First-principles data

LDA run on Y2Te3(001) surface (Fddd), 12.9 Å thick film finished: electron affinity (EA) = 4.2 eV
r2SCAN+SOC run on VW2B2 (P4/mbm), B-site C, 1-in-12 replacement finished: mean density of states in a window of roughly ±0.4 eV centred on E_F = 0.435 states/eV per atom
r2SCAN run on MnFePt6Ni (Fmm2) finished: ΔE_f = -0.4 eV/atom
PBEsol run on RbSr2BiO5(100) surface (Immm), 4.2 Å thick film finished: E_surf = 0.6 J/m^2
LDA run on CaFeNiSi2(100) surface (I-4m2), 11.6 Å thick film finished: net magnetization = 0.1 Bohr magnetons per atom
LDA run on SrPtZn (P-6m2) finished: mean density of states in a window of roughly ±0.2 eV centred on E_F = 0.362 states/eV per atom, Fermi-surface average of v_F = 7.025 10⁵ m/s
PBEsol run on YRuIrB2 (I-4m2), Pt substituting for Ru, 1 in 5 finished: substitution energy = -0.4 eV
HSE06 run on Zr2N2O(010) surface (C2/m), 6.4 Å thick film finished: computed direct gap E_g,dir = 2.323 eV